{"compound": "single Mo adatom on clean NiSi(010) (Pnma setting with b as the shortest axis)", "system": "including any reaction with the surface", "method": "r2SCAN+rVV10", "remark": "this method missed its lab check; it reacts with the surface, and a lower structure may well be missing; the thin slab distorts; the surface is metastable, as it has a lower form", "single-atom adsorption strength relative to the gas-phase atom (higher = more strongly bound) [eV]": 5.26}
{"compound": "SiH2CH2CHCH2/NiSi2(111) (Si-terminated)", "method": "rev-vdW-DF2", "remark": "this method missed its lab check", "formation energy w.r.t. CH4(g) + SiH4(g) + H2(g) [eV]": 1.61}
{"compound": "bare Ru(0001)", "system": "reaction Ta(NMe2)5 → C10H29N5Ta* + H* (by C-H scission; Ta(NMe2)5 = pentakis(dimethylamido)tantalum) at a full inhibitor layer of acetylacetone (enol) (bound by Hacac → C5H7O2* + ½ H2; 2.5 per nm²), 1.57 nm² cell", "method": "optB88-vdW//r2SCAN+rVV10", "remark": "not checked against measurements; a product has no bond to the surface, and might desorb", "reaction energy before product desorption, relative to the separated reactants [eV]": -0.27}
{"compound": "a-InGaZnO4 (low density, 5.53 g/cc)", "system": "Zn atom (bonded to 4 O; 3.55 Å from the defect) at interstitial H (charge +1; as a hydroxyl; nearest metals In at 2.6 Å, In at 2.7 Å, Zn at 2.8 Å, Zn at 3.0 Å and In at 3.1 Å)", "method": "LAK on r2SCAN geometries", "remark": "such values missed their lab check; a learned potential made the glass", "⁶⁷Zn NQCC (C_Q) [MHz]": -19.7}